DFT results

| Compound | System | Method | Remark | Binding energy offset of the aluminum 2p3/2 photoemission peak from the substrate's own peak [eV] | Initial-state term of ΔE_B(Al 2p3/2) relative to the substrate line [eV] | Final-state contribution to the Al 2p3/2 core-level shift relative to the substrate peak [eV] |
|---|---|---|---|---|---|---|
| clean RuAl(110) surface | surface Al atom (bonded to 6 Ru and Al, and to O of the adsorbate; 0.1 Å above the adsorbate-free surface's top heavy atom) beside intact adsorbed Ti(OMe)4, surface coverage 1.00 nm⁻² | r²SCAN ΔSCF on r²SCAN+rVV10 geometries | its lab check passed, but had no case like this | 0.57 | 0.58 | -0.01 |
| hydroxylated alpha-phase Al2O3 (0001) with 15.3 × 10¹⁴ bridging OH groups per cm² | Al atom (bonded to C, and to 2 O of the surface) of intact adsorbed AlMe, surface coverage 0.73 nm⁻² | r²SCAN ΔSCF on r²SCAN+rVV10 geometries | its lab check passed, but had no case like this; at best metastable, as a reacted form is lower; a bond of the surface opens | -1.48 | -1.04 | -0.44 |
| bare AlN(10-10) | surface Al atom (bonded to 3 N, and to F of the adsorbate; level with the adsorbate-free surface's top heavy atom; Al-N 1.81 to 1.90 Å, Al-adsorbate F 1.82 Å; one of 2 alike) beside intact adsorbed WF6, coverage 1.08 per nm² | r²SCAN ΔSCF on r²SCAN+rVV10 geometries | its lab check passed, but had no case like this; partly dissociated, with a bond stretched by over 18%; at best metastable, as a reacted form is lower | 0.87 | 0.58 | 0.29 |